GGA-PBEsol predicts that trigonal Mg2Pd3Sb (P-3m1, No. 164) (remark: without LO-TO splitting) has a highest phonon wavenumber at q = 0 (without LO–TO splitting) of 266 cm^-1. r²SCAN predicts that a Sr substitutional on Ba (SrBa) in tetragonal BaCaZn (P4/mmm, No. 123) (x_Sr = 12.5%) has a DOS near EF (about ±0.4 eV) of 0.851 states/eV per atom. SevenNet-l3i5 (machine-learned potential) gives a neutral vacant Pd site (VPd) (site 4 of 4) in tetragonal Bi2HfPd9 (P4/mmm, No. 123) (vs. pure elements, 24 atoms/cell) a defect formation enthalpy ΔHf of 1.21 eV. r²SCAN predicts that the (11-20) surface of BaAuZnIn (R3m) (6.8 Å film) has a WF of 2.84 eV.